1. Ti4N5 in I4/m, #87: DFT (r2SCAN) bulk modulus 238 GPa
2. MgPdO3 in R3c, #161: HSE06 with independent particles, at long wavelengths long-wave birefringence by independent particles on HSE06's bands 0.082, long-wave refractive index by independent particles on HSE06's bands 2.73
3. ZrSnTe3 in P21/m, #11: hybrid DFT (HSE06) density 5.55 g/cm³, energy above competing phases 43 meV/atom
4. HfTa4AlGe2 in I4/mcm, #140: DFT (r2SCAN) spin polarisation of the current, negative for the minority spin 0.00 %, lowest plasma frequency of any direction 2.79 eV, highest plasma frequency of any direction 3.03 eV, resistivity times mean free path 22.1 10⁻¹⁶ Ω m², resistivity times mean free path, along the best axis 20.6 10⁻¹⁶ Ω m², resistivity times mean free path, along the worst axis 25.9 10⁻¹⁶ Ω m²
5. pyrite-type cadmium peroxide: DFT (PBEsol) shear modulus 38 GPa, Young's modulus 104 GPa
6. MgTiSb2F12 in P3, #143: DD-r2SCANH with spin-orbit coupling excess of the least direct gap over the band gap by DD-r2SCANH 0.03 eV
7. trifluorophosphine (PF3) in I-43d, #220: HSE06+D3 computed band gap 7.06 eV
8. Ge2Te3 in R-3m, #166: DFT (r2SCAN) volume 28.6 Å³/atom
9. Mg2HgCdS4 in I-42m, #121: DFT (r2SCAN) computed band gap 2.03 eV
10. Y6N5 in C2/m, #12: DFT (r2SCAN) formation energy -1.77 eV/atom
11. germanium(IV) sulfide (GeS2) in C2/c, #15: optB86b-vdW magnetic moment 0.00 μB/atom
12. Sr2Al2TiGeO6(BO3)2 in P-3, #147: DFT (r2SCAN) bulk modulus 119 GPa
13. TlSiTe3 in R-3, #148, (0001) facet: DFT (r2SCAN) surface energy 0.05 J/m2
14. Ni4SiB in P4/nbm, #125, (332) facet, non-spin-polarized: DFT (r2SCAN) surface energy 2.23 J/m2
15. InSbSi2Se6 in P-31c, #163: r2SCAN+rVV10, at 0 K, by one route spontaneous polarisation 0 μC/cm²
16. TaV2Re2 in I4/mmm, #139, non-spin-polarized: DFT (r2SCAN) formation energy -0.41 eV/atom